When gaseous ReBr4 is calculated with PBE0-D3(BJ) (remark: a ground state's spin is unsure), the energy of the doublet relative to the quartet is 22.5 kJ/mol.
When gaseous Co(acac)2 (acac: acetylacetonato) is calculated with ωB97M(2)//PBE0-D3(BJ), the energy of the doublet relative to the quartet is 10.4 kJ/mol.
We ran PBE0-D3(BJ) on gaseous RhI2 (remark: a ground state's spin is unsure) and found that its energy of the doublet relative to the quartet is 13.6 kJ/mol.
When gaseous Co(iPr-fmd)2 (iPr-fmd: N,N'-diisopropylformamidinato) is calculated with PBE0-D3(BJ), the energy of the doublet relative to the quartet is 45.0 kJ/mol.
We ran ωB97M-V//PBE0-D3(BJ) on gaseous Co(thd)2 (thd: 2,2,6,6-tetramethyl-3,5-heptanedionato) and found that its energy of the doublet relative to the quartet is 35.5 kJ/mol.
We ran PBE0-D3(BJ)//ωB97X-D3(BJ) on gaseous Co(SiH2Cl)(tmeda)Cl (tmeda: tetramethylethylenediamine) and found that its energy of the doublet relative to the quartet is 46.0 kJ/mol.
We ran PBE0-D3(BJ)//ωB97X-D3(BJ) on gaseous IrF5I (remark: the doublet is spin-contaminated, so the true gap may be twice this; strong spin-orbit coupling is left out) and found that its energy of the doublet relative to the quartet is 26.6 kJ/mol.
We ran PBE0-D3(BJ) on gaseous Co(Me-amd)2 (Me-amd: N,N'-dimethylacetamidinate) (remark: a ground state's spin is unsure) and found that its energy of the doublet relative to the quartet is 25.1 kJ/mol.